Simulation summary

* near-interfacial V_O defect with one H atom added, a-Al2O3 on a-InGaZn4O7, distance from interface 1 into the amorphous InGaZn4O7: 6.4 Å: DFT-HSE06 (remark: one site in one model; a lower structure may be missing; the passivant doesn't stay bonded at the defect; includes a wider rearrangement of the stack; not checked against measurements) binding energy (positive if bound) relative to interstitial H 6.9 Å into the amorphous InGaZn4O7 (Fermi level at the VBM of amorphous InGaZn4O7) -0.03 eV, binding energy (positive if bound) relative to interstitial H 6.9 Å into the amorphous InGaZn4O7 (Fermi level at mid-gap of amorphous InGaZn4O7) -0.03 eV